formation of Sc(SiBrF2)Br2 from ScBr3 and SiF2 via gas-phase insertion by CCSD(T)//ωB97X-D3(BJ) (remark: the same calculation in ωB97M-V missed its lab check on transition metals' reaction enthalpies; a species has a lower isomer; the bond is only partly broken in the product) -> enthalpy of reaction at 298 K -77.7 kJ mol⁻¹
gas-phase silylation reaction VOCl3 + SiHCl3 → VO(SiCl3)Cl2 + HCl by PBE0-D3(BJ)//ωB97X-D3(BJ) (remark: not checked against measurements; a species has a lower, rearranged form) -> enthalpy of reaction at 298 K 100.8 kJ mol⁻¹
gas-phase reaction Rh(C5H5)(C4H6) + HCl → Rh(CH2CHCHCH2)Cl + C5H6 by PW6B95-D3(BJ)//ωB97X-D3(BJ) (remark: the same calculation in ωB97M-V missed its lab check on transition metals' reaction enthalpies) -> enthalpy of reaction at 298 K 96.1 kJ mol⁻¹
the gas-phase protolysis YCp3 + HCOOH → Y(HCOO)Cp2 + CpH by PW6B95-D3(BJ)//ωB97X-D3(BJ) (remark: the same calculation in ωB97M-V missed its lab check on transition metals' reaction enthalpies) -> enthalpy of reaction at 298 K -65.3 kJ mol⁻¹
bimolecular gas-phase abstraction step CF3 + AlH(CH3)2 → CHF3 + AlH(CH2)(CH3) by r2SCAN-D4//ωB97X-D3(BJ) -> enthalpy of reaction at 298 K -26.5 kJ mol⁻¹
vapor-phase conversion of Ru(CH3)Cl3 and Al(CH3)3 into Ru(CH3)2Cl2 and Al(CH3)2Cl by exchange of ligands by ωB97M-V//ωB97X-D3(BJ) (remark: not checked against measurements; a ground state's spin is unsure) -> enthalpy of reaction at 298 K -123.4 kJ mol⁻¹, ΔG of reaction at 100 °C and 1 bar -130.1 kJ mol⁻¹, ΔG of reaction at 200 °C and 1 bar -132.0 kJ mol⁻¹, ΔG of reaction at 300 °C and 1 bar -134.0 kJ mol⁻¹, ΔG of reaction at 400 °C and 1 bar -135.9 kJ mol⁻¹
gas-phase abstraction Rh(MeCp)(chd) + O → Rh(cyclo[CH2CHCHCHCHCH])(MeCp) + OH, chd: 1,3-cyclohexadiene by PW6B95-D3(BJ)//ωB97X-D3(BJ) (remark: the same calculation in ωB97M-V missed its lab check on transition metals' reaction enthalpies) -> enthalpy of reaction at 298 K -92.6 kJ mol⁻¹
the gas-phase ligand exchange GeH2Cl2 + BH3 → GeH3Cl + BH2Cl by PW6B95-D3(BJ)//ωB97X-D3(BJ) (remark: not checked against measurements) -> enthalpy of reaction at 298 K -31.5 kJ mol⁻¹
gas-phase abstraction by atomic O from Ni(tmeda)Cl2, giving Ni(CH3N(CH2)CH2CH2N(CH3)CH3)Cl2 and OH, tmeda: tetramethylethylenediamine by PW6B95-D3(BJ)//ωB97X-D3(BJ) (remark: the same calculation in ωB97M-V missed its lab check on transition metals' reaction enthalpies; spin-contaminated) -> enthalpy of reaction at 298 K -91.0 kJ mol⁻¹
the gas-phase protolysis In(CH3)2(NH2) + NH3 → In(CH3)(NH2)2 + CH4 by ωB97M-V//ωB97X-D3(BJ) -> enthalpy of reaction at 298 K -31.6 kJ mol⁻¹, ΔG of reaction at 100 °C and 1 bar -28.7 kJ mol⁻¹, ΔG of reaction at 200 °C and 1 bar -28.4 kJ mol⁻¹, ΔG of reaction at 300 °C and 1 bar -28.1 kJ mol⁻¹, ΔG of reaction at 400 °C and 1 bar -28.0 kJ mol⁻¹
gas-phase protolysis of the aluminum complex Al(CH3CH(CH3)O)(CH3)2 by CH3SH to give Al(CH3S)(CH3)2 + CH3CH(CH3)OH by CCSD(T)//ωB97X-D3(BJ) -> enthalpy of reaction at 298 K 33.9 kJ mol⁻¹
gas-phase oxidative addition TaHCp2 + PH3 → TaH2(PH2)Cp2 by ωB97M-V//ωB97X-D3(BJ) (remark: this method missed its lab check on transition metals' reaction enthalpies; strong spin-orbit coupling is left out) -> enthalpy of reaction at 298 K -133.2 kJ mol⁻¹, ΔG of reaction at 100 °C and 1 bar -66.8 kJ mol⁻¹, ΔG of reaction at 200 °C and 1 bar -49.0 kJ mol⁻¹, ΔG of reaction at 300 °C and 1 bar -31.3 kJ mol⁻¹, ΔG of reaction at 400 °C and 1 bar -13.8 kJ mol⁻¹
bimolecular gas-phase abstraction step SiCl3 + VCl4 → SiCl4 + VCl3 by r2SCAN-D4//ωB97X-D3(BJ) (remark: the same calculation in ωB97M-V missed its lab check on transition metals' reaction enthalpies) -> enthalpy of reaction at 298 K -112.3 kJ mol⁻¹
the gas-phase abstraction Ru(MeCp)2 + NH2 → Ru(cyclo[C(CH2)CHCHCHCH])(MeCp) + NH3 by PBE0-D3(BJ)//ωB97X-D3(BJ) (remark: the same calculation in ωB97M-V missed its lab check on transition metals' reaction enthalpies) -> enthalpy of reaction at 298 K -60.7 kJ mol⁻¹
gas-phase ligand exchange Co(acac)2 + Si2H6 → CoH(acac) + CH3C(O)CHC(CH3)OSiH2SiH3, acac: acetylacetonate by r2SCAN-D4//ωB97X-D3(BJ) (remark: not checked against measurements) -> enthalpy of reaction at 298 K 163.6 kJ mol⁻¹
the gas-phase protolysis Al(CH3CH(CH3)O)(CH3)2 + PH3 → Al(CH3CH(CH3)O)(CH3)(PH2) + CH4 by PBE0-D3(BJ)//ωB97X-D3(BJ) -> enthalpy of reaction at 298 K -53.9 kJ mol⁻¹
the gas-phase protolysis Ir(EtCp)(CO)2 + CH3OH → Ir(CH3O)(CO)2 + EtCpH, EtCpH: 1-ethylcyclopentadiene by PBE0-D3(BJ)//ωB97X-D3(BJ) (remark: the same calculation in ωB97M-V missed its lab check on transition metals' reaction enthalpies) -> enthalpy of reaction at 298 K 159.2 kJ mol⁻¹
the gas-phase protolysis PtCl2(CO)2 + HBr → PtBrCl(CO)2 + HCl by PBE0-D3(BJ)//ωB97X-D3(BJ) (remark: the same calculation in ωB97M-V missed its lab check on transition metals' reaction enthalpies) -> enthalpy of reaction at 298 K -21.7 kJ mol⁻¹
gas-phase ligand exchange Ni(tmeda)Cl2 + SiH3N(CH3)2 → Ni(N(CH3)2)(tmeda)Cl + SiH3Cl, tmeda: tetramethylethylenediamine by PBE0-D3(BJ)//ωB97X-D3(BJ) (remark: not checked against measurements) -> enthalpy of reaction at 298 K 106.2 kJ mol⁻¹
vapor-phase conversion of MoO(CH3)Cl3 and Al(CH3)3 into MoO(CH3)2Cl2 and Al(CH3)2Cl by exchange of ligands by PW6B95-D3(BJ)//ωB97X-D3(BJ) (remark: not checked against measurements) -> enthalpy of reaction at 298 K -70.2 kJ mol⁻¹
the gas-phase protolysis WCl5I + HI → WCl4I2 + HCl by PBE0-D3(BJ)//ωB97X-D3(BJ) (remark: the same calculation in ωB97M-V missed its lab check on transition metals' reaction enthalpies) -> enthalpy of reaction at 298 K 1.6 kJ mol⁻¹
protolytic cleavage of a ligand from ZrF4 by CH3CH(CH3)OH yielding Zr(CH3CH(CH3)O)F3 and HF in the gas phase by CCSD(T)//ωB97X-D3(BJ) (remark: the same calculation in ωB97M-V missed its lab check on transition metals' reaction enthalpies) -> enthalpy of reaction at 298 K 17.9 kJ mol⁻¹
vapor-phase conversion of SiBr4 and Al(C2H5)3 into SiBr3CH2CH3 and Al(C2H5)2Br by exchange of ligands by PBE0-D3(BJ)//ωB97X-D3(BJ) (remark: not checked against measurements) -> enthalpy of reaction at 298 K -124.9 kJ mol⁻¹